Task: estimate the r2SCAN-D4//ωB97X-D3(BJ) result for the gas-phase dissociation TeMe(NEt2) → TeMe + NEt2 (remark: not checked against measurements).
Answer: D_0 1.43 eV

Task: estimate the B2GP-PLYP-D3(BJ)//ωB97X-D3(BJ) result for the unimolecular gas-phase decomposition of LaCl3(CO) to LaCl3 + CO (remark: not checked against measurements).
Answer: D_0 0.54 eV

Task: estimate the CCSD(T)//ωB97X-D3(BJ) result for the gas-phase dissociation InMe2Ph → InMePh + CH3 (remark: not checked against measurements).
Answer: D_0 2.76 eV

Task: estimate the PBE0-D3(BJ)//ωB97X-D3(BJ) result for the gas-phase dissociation ZrCl3(NiPr2) → ZrCl2(NiPr2) + Cl (remark: not checked against measurements).
Answer: D_0 5.06 eV